Computed values

LaCuSb₂ (P4/nmm, no. 129)
functional: the Boltzmann equation for a metal (on r²SCAN's electron-phonon coupling, with PBEsol's spin-orbit correction)
mean free path of electrons at 300 K in r2SCAN, with any correction for spin-orbit coupling: 5.3 nm
phonon-limited resistivity at 300 K in r2SCAN, with any correction for spin-orbit coupling: 44.80 μΩ cm
resistivity at 300 K of a square wire 8 nm wide in r2SCAN, with any correction for spin-orbit coupling: 54.0 μΩ cm
Drude lifetime of the electrons at 300 K in r2SCAN, with any correction for spin-orbit coupling: 5.4 fs
ratio of the highest to the lowest resistivity by direction in r2SCAN, with any correction for spin-orbit coupling: 12.73
phonon-limited resistivity at 300 K along the best direction in r2SCAN, with any correction for spin-orbit coupling: 31.04 μΩ cm

Ba₂Au₃Zn (Imm2, no. 44)
functional: r²SCAN+rVV10
formation energy: -0.67 eV per atom

magnesium orthovanadate (Mg₃V₂O₈) (Cmce, no. 64)
functional: r²SCAN0
remark: without LO-TO splitting
highest zone-center phonon frequency: 971 cm⁻¹

titanium(III) oxyfluoride (TiOF) (P4/mmm, no. 123), wavelength: 633, thickness: 10
functional: DFT-r2SCAN
contrast of the reflectance between polarisations at 633 nm: 61 points

Ag₂HgGeTe₄ (I4̄, no. 82)
functional: DFT-HSE06
lattice thermal conductivity in its best direction at 300 K by the Boltzmann equation in HSE06: 0.80 W/(m K)

Ti6MoCo5 (Immm)
functional: DFT-r2SCAN
density: 6.86 g/cm³
energy above competing phases: 10 meV/atom
cohesive energy: 5.13 eV/atom
states at Fermi level: 0.50 per eV per atom

β-arsenic(III) telluride (R3̄m, no. 166)
functional: G₀W₀@HSE06 with spin-orbit coupling
inversion energy by G0W0 (negative if inverted): 0.55 eV
margin of the class by G0W0: 0.55 eV

ordered Cd₀.₅Zn₀.₅Te (I4̄2d, no. 122)
functional: r²SCAN, of the electrons alone, at long wavelengths
birefringence: 0.022
refractive index: 2.775

ordered GeTe₀.₈₇₅S₀.₁₂₅ (R3m, no. 160)
functional: r²SCAN+rVV10
formation energy: -0.05 eV per atom

Ti₂ZnC (P6₃/mmc, no. 194)
functional: linear response in r²SCAN
electron-phonon coupling λ: 0.43

AgSn2Sb3 (Cc)
functional: DFT-r2SCAN
volume: 34.1 Å³ per atom

Cu2HgSiSeS3 (Cm)
functional: DFT-r2SCAN
lattice thermal conductivity along a at 300 K by the Boltzmann equation in r2SCAN: 1.60 W/(m K)
lattice thermal conductivity along b at 300 K by the Boltzmann equation in r2SCAN: 1.56 W/(m K)
lattice thermal conductivity along c at 300 K by the Boltzmann equation in r2SCAN: 1.10 W/(m K)
free path beyond which half of the heat is carried at 300 K by the Boltzmann equation in r2SCAN: 49.2 nm
mean lattice thermal conductivity with one isotope of each element at 300 K by the Boltzmann equation in r2SCAN: 1.34 W/(m K)
share of the heat-carrying phonons' scattering that is by four-phonon collisions at 300 K by the Boltzmann equation in r2SCAN: 26.4 %

NbW₂Mo₈ (C2/m, no. 12), (1 3 2) face
functional: DFT-r2SCAN
work function: 4.00 eV

C15 ScNi₂, (1 1 1) face, no spin
functional: DFT-r2SCAN
surface energy: 2.10 J/m²

Mg2PbSiP4 (I-4)
functional: derived from AMSET without the carriers' screening of phonons (r²SCAN's bands fitted to HSE06's, with spin-orbit coupling), and from the phonons' Boltzmann equation (r²SCAN)
peak figure of merit with electrons at 900 K for the lattice scaled from 300 K: 0.2

Ba2SnSe3F2 (Pnma)
functional: DFT-r2SCAN
lattice thermal conductivity in its best direction at 300 K by the Boltzmann equation in r2SCAN: 1.99 W/(m K)

alpha-silver gallate
functional: r²SCANh, of the electrons alone, at long wavelengths
birefringence: 0.100
refractive index: 2.278

Ta₆CN (P3̄1c, no. 163), (21̄1̄2) face
functional: DFT-r2SCAN
work function: 4.39 eV

Na2ZnSiO4 (Pc)
functional: DFT-HSE06
calculated band gap: 5.11 eV

SrPd₂Al (Pmmn, no. 59)
functional: DFT-r2SCAN
spin polarisation of the current, negative for the minority spin: 0.00 %
lowest plasma frequency of any direction: 2.24 eV
highest plasma frequency of any direction: 5.58 eV
resistivity times mean free path: 18.9 10⁻¹⁶ Ω m²
resistivity times mean free path, along the best axis: 13.6 10⁻¹⁶ Ω m²
resistivity times mean free path, along the worst axis: 50.1 10⁻¹⁶ Ω m²

BaMg₂S₃ (Immm, no. 71)
functional: AMSET without the carriers' screening of phonons (r²SCAN's bands fitted to HSE06's, with spin-orbit coupling)
mobility of electrons at 900 K by AMSET: 6 cm²/(V s)
peak power factor with electrons at 900 K by AMSET: 2.4 μW/(cm K²)
Seebeck coefficient with 10¹⁹ electrons per cm³ at 900 K by AMSET: -339 μV/K
peak figure of merit with electrons at 900 K for an assumed lattice: 0.18
mobility of electrons at 900 K by AMSET along the second-best axis: 6 cm²/(V s)
rate at which polar phonons scatter electrons in the pure crystal at 900 K: 583.9 per ps

YAuGa (Pnma, no. 62)
functional: DFT-r2SCAN
calculated band gap: 0.00 eV

LuBiO₃ (R3c, no. 161), (011̄2) face
functional: r²SCAN+rVV10
surface energy: 0.93 J/m²

Ti₃SnO (Cmcm, no. 63)
functional: the Boltzmann equation for a metal (on r²SCAN's electron-phonon coupling, with PBEsol's spin-orbit correction)
mean free path of electrons at 300 K in r2SCAN, with any correction for spin-orbit coupling: 2.1 nm
phonon-limited resistivity at 300 K in r2SCAN, with any correction for spin-orbit coupling: 83.85 μΩ cm
resistivity at 300 K of a square wire 8 nm wide in r2SCAN, with any correction for spin-orbit coupling: 70.0 μΩ cm
Drude lifetime of the electrons at 300 K in r2SCAN, with any correction for spin-orbit coupling: 5.6 fs
ratio of the highest to the lowest resistivity by direction: 2.11
phonon-limited resistivity at 300 K along the best direction: 60.71 μΩ cm

TmCrB₄ (Pbam, no. 55), no spin
functional: DFT-r2SCAN
volume: 9.4 Å³ per atom

Rb2S (Pnma)
functional: rev-vdW-DF2
formation energy: -1.09 eV per atom
experiment: Rb2S (Fm-3m): formation enthalpy = -361 kJ/mol (298 K)

stannite Cu₂BeSnS₄
functional: DFT-HSE06
calculated least direct gap: 1.17 eV

Ag₂Au₃Zn₃ (P4mm, no. 99), (1 1 0) face
functional: DFT-PBEsol
work function: 4.72 eV

Y₄Ni₃Ge (Pm, no. 6)
functional: DFT-r2SCAN
formation energy: -0.53 eV per atom

LaGeBO5 (P31)
functional: DFT-r2SCAN
lattice thermal conductivity along a at 300 K by the Boltzmann equation in r2SCAN: 2.66 W/(m K)
lattice thermal conductivity along b at 300 K by the Boltzmann equation in r2SCAN: 2.66 W/(m K)
lattice thermal conductivity along c at 300 K by the Boltzmann equation in r2SCAN: 4.84 W/(m K)
free path beyond which half of the heat is carried at 300 K by the Boltzmann equation in r2SCAN: 30.1 nm
mean lattice thermal conductivity with one isotope of each element at 300 K by the Boltzmann equation in r2SCAN: 3.42 W/(m K)
share of the heat-carrying phonons' scattering that is by four-phonon collisions at 300 K by the Boltzmann equation in r2SCAN: 8.9 %

Ti6AuIn (Pm-3)
functional: r²SCAN, with independent particles
film's extinction coefficient k at 365 nm: 2.47
film's refractive index n at 365 nm: 2.09

V₂SnC MAX phase, (0001) face
functional: DFT-r2SCAN
surface energy: 1.49 J/m²